r2SCAN meta-GGA predicts that LiCa2CuSeS2 (R3m, rhombohedral) has a volume of 20 Å³/atom.